First-principles data

GeSi₃ in P4̄m2, #115, palladium incorporated on the germanium sublattice (Pd_Ge), alloy with ordered site occupancies by G0W0@r²SCAN + r²SCAN relaxation energies (remark: less sure for a partly filled d or f shell; a charge may not be stable; not converged with the cell's size; not checked against measurements) => acceptor ionization energy (−/0) 0.89 eV
hcp Ru (101̄3)[12̄10] symmetrical tilt grain boundary containing O, interstitial, 2.25 solute atoms/nm² by PBEsol + Landauer transport (remark: the same calculation in r2SCAN missed its lab check on pure metals' clean boundaries; may not be converged) => increase in resistance-area product over the clean boundary 0.096 fΩ m², ASR (area-specific resistance) 0.417 fΩ m², electron reflection coefficient R (mean) 42.1 %, area-normalised Landauer conductance, G/A 1.011 ×10¹⁵ S/m²
gaseous FeOF⁻, anion of: fluorooxoiron by ωB97M-V//ωB97X-D3(BJ) => GS spin multiplicity 5
ligand-exchange equilibrium [TaO(OH)₄(H₂O)]⁻ + H₄SiO₄ ⇌ [TaO(H₃SiO₄)(OH)₃(H₂O)]⁻ + H₂O in water, ligand, in any protonation state: silicate by DLPNO-CCSD(T)/CBS//B3LYP-D4 plus ωB97M-V/SMD solvation with no outer waters (remark: not checked against measurements, and ωB97M-V/SMD's mean absolute error on binding constants is 8.1 log units) => log Keq at 25 °C 5.0
NiSc in Pm3̄m, #221, (110) single crystal, in-plane transport perpendicular to [001], fully diffuse surface scattering (p = 0) by r²SCAN + a Boltzmann size-effect model (remark: not checked against measurements; its bulk resistivity comes from a calculation that missed its lab check) => ρ_film (5 nm, 295 K) 18.8 uOhm cm, ρ_film (10 nm, 295 K) 13.4 uOhm cm, ρ_film (20 nm, 295 K) 10.6 uOhm cm
cyclic adsorbate cyclo[CCH(O)CHCHCHCH₂] on a Rh(211) slab by r²SCAN+rVV10//rev-vdW-DF2 (remark: the same calculation in rev-vdW-DF2 missed its lab check; the slab's lower magnetic state isn't used) => formation energy w.r.t. H₂O(g) + CH₄(g) + H₂(g) 5.79 eV
F adatom on GaN(0001) with 3/4 of the top-layer Ga atoms capped by OH and 1/4 by H₂O, 0.95/nm² coverage by r²SCAN+rVV10 (remark: not checked against measurements; the slab has an unscreened polarization field; the surface is metastable, as it has a lower form; a bond of the surface opens) => adsorption energy E_ads (negative = exothermic) -1.99 eV, E_ads (vs. ½ F₂) -1.13 eV
amorphous SiO₂ film surface with an areal OH density of 4.1/nm², reaction O-H* + Ru(dmpd)2 → O-Ru(dmpd)* + Hdmpd (Ru(dmpd)2 = bis(2,4-dimethylpentadienyl)ruthenium) at a full inhibitor layer of (dimethylamino)trimethylsilane (bound by SiMe3(NMe2) + H* → SiC3H9* + C2H7N; 2.8 per nm²), 1.45 nm² supercell, gas pressure 10 Pa by transition-state theory on rev-vdW-DF2//r²SCAN+rVV10 (remark: not checked against measurements; from a constrained structure, not a true saddle; one patch of a glass that a learned potential made; the slab has a lower form; with estimated vibrations) => Arrhenius activation energy for reaction from the adsorbed state (250 °C) 3.42 eV, log10(k/s⁻¹) from the adsorbed state at 250 °C -19.4, lg of the reactive collision probability at the surface at 250 °C -34.4
gaseous (COF)2, name: oxalyl fluoride by PBE0-D3(BJ)//ωB97X-D3(BJ) => IE_v 12.21 eV, adiabatic ionization potential 11.81 eV
β-Si₃N₄(0001) with surface densities of 6.0 NH₂/nm² and 6.0 NH/nm², etch step (*N)2(*NH)SiF + HCOOH(g) → (*N)2SiF(OCHO)···*NH2 (HCOOH adding across the Si-N back bond (to *NH)), 1.50 nm² surface cell by r²SCAN+rVV10 (remark: this method missed its lab check on barriers; a lower path may exist) => activation barrier relative to the adsorbed state 1.07 eV, relative energy of the transition state, with the separated reactants as zero 0.36 eV, reverse barrier height referenced to an intermediate 0.15 eV
HZO (HfZrO₄) in Pc, #7, lanthanum incorporated on the zirconium sublattice (La_Zr), polar orthorhombic phase, Hf and Zr in alternate (001) planes, charge +1, spin 1, about C1 symmetry by PBEsol on HSE06 geometries (remark: a lower, rearranged state exists; the defect's images may have set the spin's place) => total spin-up minus spin-down population of the Hf atoms -0.01 electrons, total spin-up minus spin-down population of the La atoms 0.05 electrons, total spin-up minus spin-down population of the O atoms 1.99 electrons, total spin-up minus spin-down population of the Zr atoms -0.03 electrons
Si–O bond cleavage in SiF₃-OSiH₃ (a cluster model of SiO₂) by H₂PO₄⁻ in aqueous solution, 1 M etchant, 3 more waters treated explicitly, associative channel by ωB97M-V/SMD//B3LYP-D4 (remark: this method missed its lab check; no saddle was found, so a constrained structure stands in for it) => electronic energy of TS1 (Si–O bond formation) relative to the isolated reactants -29.6 kJ mol⁻¹